{"formula": "the gas-phase dissociation SiOClBr⁺ → SiOCl⁺ + Br", "xc": "ωB97M-V//ωB97X-D3(BJ)", "remark": "not checked against measurements", "dissociation energy (T = 0 K) [eV]": 2.37}
{"formula": "clean (100)-oriented TiN surface", "case": "tricarbonyl(trimethylenemethane)ruthenium adsorbed on a full inhibitor layer of hexanethiol (bound by HexSH → C6H13S* + ½ H2; 5.6 per nm²), less one molecule per cell,, surface cell area 1.78 nm², p = 10 Pa", "xc": "transition-state theory on r²SCAN+rVV10", "remark": "not checked against measurements; its electronic state is in doubt; with estimated vibrations", "log10(equilibrium coverage) of the molecularly adsorbed species at 250 °C, as a fraction of sites and with reactions neglected": -9.0}
{"formula": "Cu replacing Al at the (101)[010] STGB in θ-CuAl2", "case": "a single antisite in a boundary cell of area 0.92 nm²", "xc": "r²SCAN", "remark": "not checked against measurements; a lower structure of the clean boundary exists", "Rice-Wang change in cleavage energy per antisite atom, negative when the antisite atom embrittles, with the atom at its minimum-energy site on either fracture surface [eV]": 0.48, "change in work of separation normalized by interface area, antisite atom at its most stable site on either fracture surface [J/m^2]": 0.08, "ΔE_seg^s, bulk CuAl2 substitutional site → most stable site on either fracture surface, antisite atom (negative if segregation is favored) [eV]": -0.06}
{"formula": "gas-phase reaction SiF → Si + F", "xc": "PBE0-D3(BJ)", "d_reactant(Si-F), leaving ligand [Å]": 1.612, "cumulative Wiberg-Mayer bond order of the leaving ligand to the remaining fragment": 0.82, "reciprocal of the compliance constant of the bond that breaks [N/m]": 473, "q_Bader(leaving ligand) in the reactant [e]": -0.88, "electronic dissociation energy with fragments kept at their geometries in the reactant [kJ/mol]": 578}
{"formula": "Zn-doped wurtzite Al0.75Sc0.25N with 12.5% cation substitution and compensating N vacancies on 4.17% of N sites", "case": "fully relaxed, single Al30Sc12Zn6N46 SQS, single domain", "xc": "LDA", "remark": "not checked against measurements", "piezoelectric stress coefficient e33 [C m⁻²]": 2.70, "piezoelectric stress coefficient e31 [C m⁻²]": -0.61, "piezoelectric stress coefficient e15 [C m⁻²]": -0.26, "e31,eff of a substrate-clamped thin film [C m⁻²]": -2.40}
{"formula": "initially bare Si0.5Ge0.5(100), with buckled dimers (p(2×2)), after adsorbing 9.8 F per nm²", "case": "1.23 nm² cell", "xc": "r²SCAN+rVV10", "remark": "a rebuilt layer, which a real surface needn't reach; one random arrangement of the alloy", "average Bader atomic charge before the modification, for lifted surface Si bonded to 3 of the added F [e]": 0.12, "final mean Bader charge on lifted surface Si with 3 bonds to added F [e]": 2.65}
{"formula": "gas-phase dissociative electron attachment e⁻ + WCl5(NHMe) → WCl5⁻ + NHMe", "xc": "r²SCAN-D4//ωB97X-D3(BJ)", "remark": "not checked against measurements", "thermochemical threshold Eth(0 K) [eV]": -0.81}
{"formula": "As2Se3", "sg": "C2/m", "case": "Hf on As's site, on the 4i site with 6 Se neighbours at a mean 2.68 Å", "xc": "r²SCAN+rVV10 with HSE06 band edges", "remark": "spin-orbit coupling matters here, and is left out; less sure for a partly filled d or f shell; this method missed its lab check", "E(+/−) - E_VBM [eV]": 0.80, "E_CBM - E(+/−) [eV]": 0.26}
{"formula": "clean copper (111) surface", "case": "reaction PhNMe2 → C8H10N* + H* (by C-H scission; PhNMe2 = N,N-dimethylaniline), surface cell area 0.88 nm², p = 10 Pa", "xc": "transition-state theory on r²SCAN+rVV10", "remark": "this method missed its lab check on sticking probabilities", "Arrhenius activation energy referenced to the adsorbed state at 250 °C [eV]": 1.02, "log10(ν / s⁻¹) of the reaction out of the adsorbed state at 250 °C": 12.5, "log10 k_fwd (k_fwd in s⁻¹, adsorbed reactant) at 250 °C": 2.6, "log10 of the reverse rate constant in s⁻¹ at 250 °C": 7.5, "log10 γ (γ = reaction probability per collision) at 250 °C": -2.7}
{"formula": "an isolated pair of neutral Mo atoms", "case": "lowest electronic state found, spin-unrestricted", "xc": "scalar-relativistic r²SCAN", "2M_S at R = 0.3 Å": 2, "2M_S at R = 0.35 Å": 0.00, "2M_S at R = 0.45 Å": 2, "2M_S at R = 0.5 Å": 2, "2M_S at R = 0.6 Å": 2, "2M_S at R = 0.7 Å": 2}
{"formula": "gas-phase dissociation TaO(OMe)3 → Ta(OMe)3 + O", "xc": "r²SCAN-D4//ωB97X-D3(BJ)", "remark": "not checked against measurements", "BDE(0 K) [eV]": 8.17}
{"formula": "a single Pt adatom on bare GaAs(110)", "case": "including any reaction with the surface", "xc": "rev-vdW-DF2", "remark": "the same calculation in r2SCAN+rVV10 missed its lab check; it reacts with the surface, and a lower structure may well be missing; the program warned about an electronic state", "Eb = E_slab + E_atom − E_slab+atom [eV]": 5.00}
{"formula": "ZnGaInO4", "sg": "#10", "case": "Ga_Zn–v_In complex, cations ordered, energetically most favourable configuration at each charge", "xc": "HSEsol", "remark": "not checked against measurements", "P_min (q = -2, EF at VBM), lowest principal value of the elastic dipole tensor Pij (P > 0 for expansion) [eV]": -3.5, "middle of the three eigenvalues of the elastic dipole P, charge state q = -2, Fermi level pinned at the VBM, P > 0 for expansion [eV]": -0.4, "elastic dipole tensor, max. principal value (q = -2, EF at VBM, > 0 for expansion) [eV]": -0.1}
{"formula": "gaseous MgH", "case": "name: magnesium monohydride", "xc": "ωB97X-D3(BJ)", "zero-point vibrational energy [eV]": 0.094, "harmonic wave number ν̃_harm [1/cm]": 1514}
{"formula": "RuI3 adsorbate on Ru/Si-terminated RuSi(110) in the CsCl structure", "xc": "r²SCAN+rVV10//rev-vdW-DF2", "remark": "the same calculation in rev-vdW-DF2 missed its lab check", "chemisorption or physisorption energy (negative if bound) [eV]": -5.46, "formation energy with Ru(s), HI(g) and H2(g) as reference states [eV]": -4.16}
{"formula": "In-Zn-O in the amorphous phase (In:Zn at. ratio 1:5)", "case": "interstitial H (charge 0; as H on metal; nearest metals Zn at 1.7 Å, Zn at 1.7 Å, Zn at 2.6 Å, Zn at 2.8 Å and Zn at 2.9 Å)", "xc": "LAK on r²SCAN geometries", "remark": "not checked against measurements; a learned potential made the glass; this form is never the stable one in HSE06", "second-moment width √M2 of the full In, Ga and H ESR hyperfine envelope [mT]": 12.7, "standard deviation σ of the entire In, Ga and H hyperfine pattern in ESR after removing the nucleus with the largest contribution [mT]": 4.3, "spin delocalization (participation ratio, fraction of the ~150-atom cell)": 0.063}